{"formula": "W(110) (clean surface)", "case": "ordered monolayer of the thiol C12H26S (R-SH → RS* + ½ H2, R = dodecyl), 4.04 molecules/nm², 2 per cell", "xc": "rev-vdW-DF2", "remark": "this kind of calculation missed its lab check; such tilts were far too large", "mean tilt angle θ of the tails relative to the surface normal [°]": 46.5}